Mg3Pb2S4Se2Zn (No. 1), +1.5% biaxial strain parallel to (001), zero out-of-plane strain by hybrid DFT (HSE06) => calculated smallest valence-to-conduction band gap at the same k-point 2.824 eV, E_strained − E_unstrained 3.557 meV atom⁻¹, avg. in-plane stress (+ = tension) 1.468 GPa
Au2CdGeS4 (No. 31), +1.6% biaxial strain parallel to (100) by HSEsol => calculated smallest valence-to-conduction band gap at the same k-point 2.228 eV
C18H8N4O2 (No. 12) by r²SCAN+D3(BJ) => calculated smallest valence-to-conduction band gap at the same k-point 1.770 eV
ScSbSe3, sheet, +1.6% biaxial strain in its plane by DFT (r2SCAN) => calculated smallest valence-to-conduction band gap at the same k-point 1.544 eV
AgCu2LiSe4Zr (No. 111) by GLLB-SC => calculated smallest valence-to-conduction band gap at the same k-point 2.795 eV
ordered Hf0.75Ti0.25S2, free-standing 2D crystal, isotropic in-plane strain of +1.5% by hybrid DFT (HSE06) => calculated smallest valence-to-conduction band gap at the same k-point 1.706 eV, E_strained − E_unstrained 5.185 meV atom⁻¹, avg. in-plane σ_2D (tension > 0) 1.443 N/m
Sr2Ge3S8 (C2/m) by hybrid DFT (HSE06) => calculated smallest valence-to-conduction band gap at the same k-point 1.506 eV
Cl6PtRa (No. 166), +1.5% biaxial strain parallel to (0001) by hybrid DFT (HSE06) => calculated smallest valence-to-conduction band gap at the same k-point 3.088 eV, median optical transition energy E_med 8.938 eV, E_strained − E_unstrained 0.231 meV atom⁻¹, avg. in-plane stress (+ = tension) 0.223 GPa